Compound	Space group	System	Functional	Remark	Result
PZT 50/50	R3m, No. 160	Sn on the Ti site (Sn_Ti), Δμi = 0 for all elements, relative to the elemental phases	rev-vdW-DF2 with HSE06 band edges	not checked against measurements	formation energy with Fermi level in mid gap 4.46 eV; most stable charge with Fermi level in mid gap 0.00 e
2H-MoS2	P63/mmc	Sb on Mo's site, with the pure elements as reservoirs	r2SCAN+rVV10 with HSE06 band edges	not checked against measurements	formation energy with Fermi level in mid gap 5.33 eV; most stable charge with Fermi level in mid gap -1 e
zirconia	P4_2/nmc, No. 137	Na interstitial defect (Na_i), Δμi = 0 for all elements, relative to the elemental phases	r2SCAN with HSE06 band edges	a lower state may be missing; not checked against measurements	formation energy with Fermi level in mid gap 1.11 eV; most stable charge with Fermi level in mid gap 1 e
Al7BN8	Cm	Ta on Al's site, an ordered alloy, on the 4b site with 4 N neighbours at a mean 1.90 Å, with the pure elements as reservoirs	HSE	a hybrid suits this metal reservoir poorly; not checked against measurements	formation energy with Fermi level in mid gap 1.90 eV; most stable charge with Fermi level in mid gap 2 e; formation energy with Fermi level at valence band top (charge +2) -3.16 eV; formation energy with Fermi level at valence band top (charge +1) 0.04 eV; formation energy with Fermi level at valence band top (charge 0) 3.52 eV; formation energy with Fermi level at valence band top (charge -1) 7.68 eV
alpha-arsenic triselenide	-	Cl on the Se site (Cl_Se), Wyckoff site 4e with 2 As neighbors at an average distance of 2.41 Å, chemical potentials set to those of the pure elements	rev-vdW-DF2 with HSE06 band edges	not checked against measurements	formation energy with Fermi level in mid gap -0.21 eV; most stable charge with Fermi level in mid gap 1 e
3R-indium monoselenide	-	I on the Se site (I_Se), Wyckoff 3a site with 3 In neighbours, mean distance 2.65 Å, chemical potentials set to the elemental phases	HSE	not checked against measurements	formation energy with Fermi level in mid gap 0.94 eV; most stable charge with Fermi level in mid gap 1 e; formation energy with Fermi level at valence band top (charge +1) 0.36 eV
monoclinic gallium oxide	-	Sc on the Ga site (Sc_Ga), Wyckoff letter i, multiplicity 4, first shell of 6 O, mean neighbour distance 2.00 Å, atoms exchanged with the pure elements	r2SCAN with HSE06 band edges	not checked against measurements	formation energy with Fermi level in mid gap -4.16 eV; most stable charge with Fermi level in mid gap 0.00 e
ceria (CeO2)	Fm-3m	La on Ce's site, with the pure elements as reservoirs	HSE	a hybrid suits this metal reservoir poorly; not checked against measurements	formation energy with Fermi level in mid gap 2.12 eV; most stable charge with Fermi level in mid gap -1 e; formation energy with Fermi level at valence band top (charge +3) 0.39 eV; formation energy with Fermi level at valence band top (charge +2) 0.86 eV; formation energy with Fermi level at valence band top (charge +1) 1.75 eV; formation energy with Fermi level at valence band top (charge -1) 3.94 eV
zinc-blende InP	F-43m	Re on In's site, with the pure elements as reservoirs	HSE	a hybrid suits this metal reservoir poorly; not checked against measurements	formation energy with Fermi level in mid gap 2.33 eV; most stable charge with Fermi level in mid gap 0.00 e; formation energy with Fermi level at valence band top (charge +2) 1.67 eV; formation energy with Fermi level at valence band top (charge +1) 1.81 eV; formation energy with Fermi level at valence band top (charge 0) 2.33 eV
zinc-blende GeSi	F-43m	Re on Ge's site, with the pure elements as reservoirs	rev-vdW-DF2 with HSE06 band edges	not checked against measurements	formation energy with Fermi level in mid gap 2.23 eV; most stable charge with Fermi level in mid gap -1 e
tetragonal lead titanate	P4mm, No. 99	Sn on the Pb site (Sn_Pb), Δμi = 0 for all elements, relative to the elemental phases	r2SCAN with HSE06 band edges	not checked against measurements	formation energy with Fermi level in mid gap 0.34 eV; most stable charge with Fermi level in mid gap 0.00 e
2H-aluminum nitride	-	C interstitial defect (C_i), Δμi = 0 for all elements, relative to the elemental phases	rev-vdW-DF2 with HSE06 band edges	a lower state may be missing; not checked against measurements	formation energy with Fermi level in mid gap 6.67 eV; most stable charge with Fermi level in mid gap 1 e